DFT results

a-HfO2/a-InGa3Zn2O8 interface with a nearby oxygen vacancy, at a depth of 6.3 Å in amorphous InGa3Zn2O8 from interface 2, with 3 Ga and 1 Zn nearest neighbors | r²SCAN (remark: one site in one model; one charge is only metastable; the glass itself may hold the carrier; a nearby site is lower; a lower state of another sort isn't counted; a lower structure may be missing; the same calculation in HSE06 missed its lab check) | defect level (+2/+1) above EV of a-InGa3Zn2O8 1.80 eV
W substituting for Ga near the a-Al2O3/a-InGa3Zn2O8 interface, 0.6 Å into the a-InGa3Zn2O8 from interface 1 | TASK (remark: one site in one model; one charge is only metastable; the glass itself may hold the carrier; includes a wider rearrangement of the stack; the same calculation in HSE06 missed its lab check) | defect level (+3/+2) above EV of a-InGa3Zn2O8 2.73 eV